Calculations on the (W_Hf + Si_Hf) complex in baddeleyite-type HfO2 (spin-1/2 center with charge +1 and roughly C1 symmetry) with HSE06 hybrid DFT yield a total hafnium spin population of 0.04 electrons, a total oxygen spin population of 0.21 electrons, a total silicon spin population of 0.00 electrons and a total tungsten spin population of 0.75 electrons.